Pb₂SnTiO₆ in P4/mmm; SevenNet-0 (machine-learned potential) (remark: without LO-TO splitting); highest phonon wavenumber at q = 0 (without LO–TO splitting): 715 cm-1
Pb4S3Se in R-3m, -1% biaxial strain in the (0001) plane; PET-OMat-S (machine-learned potential); E_strained − E_unstrained: 1.055 meV atom⁻¹; average in-plane stress (σxx + σyy)/2 (tensile > 0): -0.623 GPa
MgZn₂O₃ in P3̄m1, +1.5% equibiaxial strain in (0001); DFT-PBE; E_strained − E_unstrained: 4.371 meV atom⁻¹; average in-plane stress (σxx + σyy)/2 (tensile > 0): 4.577 GPa
WTeSe, sheet, biaxial strain ε∥ = +2.25%; DFT-PBE; valence band maximum below the vacuum level: 4.91 eV